DFT results

reactant complex of the gas-phase ligand exchange Ti(CH3)2Cp2 + AlH3 → TiH(CH3)Cp2 + AlH2(CH3), singlet by ωB97X-D3(BJ) => Ti–C separation for the bond that undergoes scission in the reaction 2.17 angstrom, Ti-C MBO (bond broken on reaction) 0.91, Al–H separation for the bond that undergoes scission in the reaction 1.60 angstrom, Al-H MBO (bond broken on reaction) 0.94, titanium–hydrogen distance for the bond that the reaction forms 4.79 angstrom, Mayer bond order of the Ti–H bond formed in the reaction 0.00
CH<sub>3</sub>N(CH<sub>3</sub>)CCH adsorbed on the Al/Ni termination of NiAl(110) by detailed balance with unit sticking on rev-vdW-DF2 (remark: this method missed its lab check on binding energies) => common logarithm of the desorption rate coefficient k<sub>des</sub> in s⁻¹ at 200 °C -7.2, common logarithm of the desorption rate coefficient k<sub>des</sub> in s⁻¹ at 300 °C -2.8, common logarithm of the desorption rate coefficient k<sub>des</sub> in s⁻¹ at 400 °C 0.3